Simulation summary

Y3Cu2Al7 in R-3m; DFT (r2SCAN); main component Vzz of the EFG tensor at Cu: -0.59 ×10²¹ V/m²; EFG asymmetry parameter η at the Cu site: 0.00; magnitude of the Cu quadrupole coupling constant: 3.16 MHz; frequency of the uppermost Cu NQR line: 1.58 MHz
C16H10F8I2O3S in P-1; r2SCAN+rVV10; main component Vzz of the EFG tensor at S: -20.7 ×10²¹ V/m²; EFG asymmetry parameter η at the S site: 0.44; magnitude of the S quadrupole coupling constant: 34.7 MHz; frequency of the uppermost S NQR line: 17.9 MHz